DFT results

compound, case, theory, remark, stable charge across the gap of amorphous InGaZnO4 [e]
"V_O near the a-SiO2/a-InGaZnO4 interface, model 2", "d_int = 1.2 Å (in a-InGaZnO4, from interface #1)", HISS, one site in one model; shallow levels aren't counted; the defect moves or rebonds away from this site; a lower structure may be missing, 2
substitutional W on an Ga site near the amorphous Al2O3/amorphous InGaZnO4 interface, "d_int = 2.6 Å (in a-InGaZnO4, from interface #2)", HISS, one site in one model; shallow levels aren't counted; includes a wider rearrangement of the stack, 3
Ti_Ga + H near the interface of amorphous HfO2 on amorphous InGaZnO4, "d_int = 2.9 Å (in a-InGaZnO4, from interface #1)", HSE06, one site in one model; shallow levels aren't counted, 2